DFT results

## Bi2Sb6SeSTe10 (Pm)
PBE+D3 results
remark: doubtful: it includes the strain energy of another functional's geometry
energy of mixing from BiSb3SeTe5 and BiSb3STe5 in the Cm structure: 1.415 meV/atom

## Pd4Se (P-42_1c)
LDA results
density of states within about 0.2 eV of the Fermi level: 0.469 states/eV per atom

## alpha-rubidium tetrafluoroaluminate (P4/mbm), (100) slab, 7.8 Å film
PET-MAD-S 1.6 (machine-learned potential) results
surface energy: 0.53 J/m2

## orthorhombic magnesium germanium nitride (Pna2_1), (100) slab, 11.1 Å film
PBE results
ionization energy: 4.83 eV

## HfPd2 (I4/mmm), (110) surface, 4.8 Å film
PBE results
mean distance to the nearest neighbour: 2.659 Å
distance between the film's outermost nuclei: 2.304 Å
shortest distance between two atoms: 2.659 Å

## Pb4S3O, sheet
PBE results
energy of formation: -0.44 eV/atom

## MgCdTe2 (R3m), (11-20) slab, 11.4 Å film
SCAN results
ionization energy: 5.75 eV

## iron monoselenide, 2D sheet
PBEsol results
lattice constant a: 3.620 Å
mean distance to the nearest neighbour: 2.276 Å
height between the outermost atoms: 2.761 Å
mean distance from Se to its 4 nearest neighbours: 2.276 Å

## RhPt (R-3m), neutral interstitial H, 32-atom cell, Pt-rich
rSCAN results
remark: doubtful: it includes the strain energy of another functional's geometry
defect formation energy: 0.46 eV

## InW3 (Fm-3m)
PBE results
Poisson's ratio (Hill average): 0.399

## Li2N2S3O3 (C2)
LDA results
mean distance from O to its nearest neighbour: 1.263 Å
mean distance from S to its nearest neighbour: 1.663 Å

## InGa2AlO6 (Cm), neutral missing O atom (next to 2 Ga and 1 In), 30-atom cell, from the pure elements
MACE-MPA-0 (machine-learned potential) results
defect formation energy: 3.42 eV

## zinc-blende gallium mononitride (F-43m), N-site Se, 1 in 16
RPBE results
remark: doubtful
substitution energy: 1.99 eV

## GeSi3 (R-3)
GFN1-xTB (tight binding) results
density of states within about 0.4 eV of the Fermi level: 0.216 states/eV per atom

## Sb4As3Br3 (P-1), Br-site Cl (next to 6 Sb), 1 in 9
PBE+D3(BJ) results
density of states within about 0.4 eV of the Fermi level: 0.193 states/eV per atom

## In2GaAlSb4 (P-4m2), Ga-site Si, 1 in 4
PW91 results
remark: doubtful: it includes the strain energy of another functional's geometry
substitution energy: 1.14 eV